First-principles data

* bare h-La₂O₃(0001), surface O atom (bonded to O and 3 La; 2.3 Å below the adsorbate-free surface's top heavy atom; one of 2 alike) beside reacted H2O2 (split into 2 × OH (on La)), θ = 0.83 nm⁻²: r2SCAN on r2SCAN+rVV10 geometries (remark: other products may be lower) Bader charge on O in the ground state -0.75 e, initial-state ΔBE(O 1s) range across like atoms (max − min) 0.06 eV
* hydroxylated wurtzite ZnO(0001), with 5.6 bridging OH per nm², surface O atom (bonded to H and Zn, and to Si of the adsorbate; donating an H bond to O; 0.5 Å above the adsorbate-free surface's top heavy atom) beside intact adsorbed SiMe2(NMe2)2, coverage 0.92 per nm²: r2SCAN on r2SCAN+rVV10 geometries (remark: the slab has an unscreened polarization field; a bond of the surface opens) Bader charge on O in the ground state -1.44 e, O Bader charge (core-hole state, incl. hole charge) -0.90 e
* bare Ru(0001), O atom (bonded to C and Ru; O-C 1.27 Å, O-Ru 2.05 Å) of intact adsorbed Ru(acac)3, coverage 0.63 per nm²: r2SCAN on r2SCAN+rVV10 geometries (remark: partly dissociated, with a bond stretched by over 18%; a charge-transfer final state, so the main line may lie higher) O Bader charge (core-hole state, incl. hole charge) -0.71 e, Bader electrons gained by the adsorbate upon core-hole creation (overestimates the charge transfer) 0.93
* α-quartz SiO₂ (P3₂21), B_Si–Mg_Si complex, charge state -1: DFT (r2SCAN) Bader charge on a single O atom at 3.0 Å from the defect centre -1.59 e, Bader charge on a single Si atom at 3.1 Å from the defect centre 3.25 e, Bader charge on a single O atom at 3.1 Å from the defect centre -1.61 e, Bader charge on a single Si atom at 3.5 Å from the defect centre 3.24 e, Bader charge on a single O atom at 3.6 Å from the defect centre -1.61 e, Bader charge on a single Si atom at 3.6 Å from the defect centre 3.23 e
* hydroxylated monoclinic ZrO2(-111), with 4.5 bridging OH per nm², surface O atom (bonded to Zr, and to Zr of the adsorbate; accepting an H bond from O; 0.4 Å above the adsorbate-free surface's top heavy atom) beside the adsorbed product of the step O-Zr(NMe2)3* → O-Zr(NMe2)(NMeCH2)* + HNMe2 (earlier: Zr(NMe2)4 binds at O-H and loses NMe2 as HNMe2), coverage 0.75 per nm²: r2SCAN on r2SCAN+rVV10 geometries (remark: the product may have lower forms) Bader charge on O in the ground state -1.25 e, O Bader charge (core-hole state, incl. hole charge) -0.76 e
* HfSiO₄ (I4₁/amd), P_Si–V_O complex, charge state -1: DFT (r2SCAN) Bader charge on a single O atom at 4.6 Å from the defect centre -1.44 e, Bader charge on a single Hf atom at 5.4 Å from the defect centre 2.72 e, Bader charge on a single O atom at 6.2 Å from the defect centre -1.50 e
* bare (010) face of beta-Ga₂O₃, surface O atom (bonded to 3 Ga; level with the adsorbate-free surface's top heavy atom) beside reacted HCl (split into Cl (on Ga) and H (on O)), θ = 0.73 nm⁻²: r2SCAN on r2SCAN+rVV10 geometries (remark: the surface is metastable, as it has a lower form; other products may be lower) Bader charge on O in the ground state -1.25 e, O Bader charge (core-hole state, incl. hole charge) -0.76 e
* monoclinic HfO2 (P21/c), Y on Hf's site next to interstitial F, charge -2: DFT (r2SCAN) mean Bader charge on the 2 O atoms in the higher-valued of 2 groups at 3.0 Å from the defect centre -1.29 e, Bader charge on a single O atom at 3.1 Å from the defect centre -1.36 e, Bader charge on a single Hf atom at 3.2 Å from the defect centre 2.66 e, mean Bader charge on 2 O atoms at 3.3 Å from the defect centre -1.35 e, Bader charge on a single O atom at 3.5 Å from the defect centre -1.37 e, Bader charge on a single O atom at 3.6 Å from the defect centre -1.35 e